At the r²SCAN+rVV10 level, KCuS (space group No. 62) shows a theoretical density of 2.61 g/cm^3, an energy relative to competing phases of 24 meV per atom and an E_coh per atom of 3.54 eV atom⁻¹.
At the r²SCAN level, a (110) slab of Ba2BiNbO6 (space group No. 36) shows an E_surf of 0.52 J m-2.
According to r²SCAN, Sc3TiC2 (space group No. 51) has a theoretical density of 3.47 g/cm^3, an energy relative to competing phases of 50 meV per atom, an E_coh per atom of 5.92 eV atom⁻¹ and an electronic DOS g(EF) of 0.49 per eV per atom.
At the r²SCAN level, Ni2Pt3 (space group No. 166) shows a magnetic moment per atom of 0.00 μ_B/atom.
At the G0W0 with spin-orbit coupling level, In5O5(OH)Cl4 (space group P21/m) shows a computed bandgap energy of 4.28 eV.
According to r²SCAN, a (0001) slab of Ti5Ta3Al2B4C4 (space group No. 194) has an E_surf of 2.49 J m-2.
At the GGA-PBEsol level, Hf4N5H2 (space group No. 164) shows a shear modulus of 78 GPa and a Young's modulus of 189 GPa.
At the r²SCAN+rVV10 level, the (101) surface of AcCdAsSe (space group Pmmn) shows an E_surf of 0.82 J m-2.
At the r²SCAN level, a (100) slab of Ca3Cu4Zn4 (space group No. 217) shows an E_surf of 1.13 J m-2.
According to r²SCAN, NbIrZn2 (space group No. 216) has a computed bandgap energy of 0.29 eV.
At the rev-vdW-DF2 level, Li(AsF5)15(BF4) (space group P3m1) shows a ΔHf of -2.12 eV atom⁻¹.
According to r²SCAN, Bi3VMoSiO12 (space group No. 1) has a ΔHf of -2.04 eV atom⁻¹.
At the the study of a defect (r²SCAN+rVV10, against HSE06's band edges, with one trapped carrier's self-interaction removed) level, lead incorporated on the bismuth sublattice in La3Bi5O8I4Cl4 (space group No. 99) shows a formation energy of the defect with the Fermi level at mid-gap, under growth conditions that favour it of 0.28 eV.
According to r²SCAN, NiHf2S4 (space group No. 2) has a bulk modulus B of 77 GPa.
At the r²SCAN level, Cu2Te (space group No. 164) shows a magnetic moment per atom of 0.00 μ_B/atom.
At the r²SCAN+U level, PbCu7W8O32 (space group No. 1) shows a largest local moment of 0.74 μ_B, a magnetisation μ0M of 0.02 T and an energy gain of the FM state over the most stable alternative spin configuration of -7 meV per magnetic atom.